Simulation summary

- film of TiN on ZnS(001): r2SCAN meta-GGA γ_int 1.26 J/m2